formula & space group & case & theory & remark & result \\
\hline
beta-Si$_{3}$N$_{4}$ & - & interstitial Ag atom & DFT-r2SCAN & the spin is unsure; a lower state may be missing & number of unpaired electrons in the +1 charge state 0.0; number of unpaired electrons in the 0 charge state 1; number of unpaired electrons in the -1 charge state 0.0; number of unpaired electrons in the -3 charge state 0.0; local magnetic moment on the Ag atom in charge state 0, within its PAW sphere 0.31 Bohr magnetons \\
ferroelectric LiNbO$_{3}$ & No. 161 & interstitial Mo atom & DFT-r2SCAN & the spin is unsure; a lower state may be missing; the guest may have taken a host atom's site & number of unpaired electrons in the +6 charge state 0.0; number of unpaired electrons in the +5 charge state 1; number of unpaired electrons in the +4 charge state 2; number of unpaired electrons in the +3 charge state 3; local magnetic moment on the Mo atom in charge state +5, within its PAW sphere 0.79 Bohr magnetons; local magnetic moment on the Mo atom in charge state +4, within its PAW sphere 1.56 Bohr magnetons \\
bixbyite In$_{2}$O$_{3}$ & - & Rh-on-In substitution, 8a site, CN = 6 (O), d$_{avg}$ = 2.18 Å & DFT-r2SCAN & the spin is unsure & number of unpaired electrons in the +3 charge state 3; number of unpaired electrons in the +2 charge state 2; number of unpaired electrons in the +1 charge state 1; number of unpaired electrons in the 0 charge state 0.0; local magnetic moment on the Rh atom in charge state +3, within its PAW sphere 1.33 Bohr magnetons; local magnetic moment on the Rh atom in charge state +2, within its PAW sphere 1.21 Bohr magnetons \\
α-Al$_{2}$O$_{3}$ & No. 167 & Li-on-Al substitution & DFT-r2SCAN & - & number of unpaired electrons in the -1 charge state 1; number of unpaired electrons in the -2 charge state 0.0 \\